DFT results

DFT (r2SCAN) gives KYP2O7 (P21/c) a shear modulus of 23.0 GPa, a Young's modulus of 56.4 GPa, a Poisson ratio of 0.23, a density ρ of 2.92 g/cm3, a bulk modulus −V(∂P/∂V) of 33.1 GPa and a universal elastic anisotropy index of 2.7. hybrid DFT (HSE06) gives Li$_3$Pb$_2$S$_6$U (C2/m, No. 12) a computed energy band gap of 2.06 eV.